Within DFT (PBEsol), the band of the antisymmetric C-H stretch of CH3 bonded to N (the lower in wavenumber of 2 such; 2 modes per cell) at the reacting site after the step SiMe3(NMe2) → SiMe3* + NMe2* on Ru(0001) covered by a quarter monolayer of hcp-hollow O in a (2×2) structure (1.0 nm² cell) (remark: not checked against measurements; the product may have lower forms) is found to have an infrared band strength per cell for out-of-plane polarisation of 0.5 km/mol.
The band of the Si-O stretch of OH bonded to Si (2 modes per cell) at the reacting site before the step O-Ru(C5H5)* + H2O + H2O → O-Ru(OH)* + CpH + H2O (earlier: RuCp2 binds at O-H and loses Cp as CpH) on α-cristobalite SiO2(101) with 4.9 single silanols per nm² (1.6 nm² cell) was studied in rev-vdW-DF2 (remark: not checked against measurements), where its infrared band strength per cell for out-of-plane polarisation equals 100 km/mol.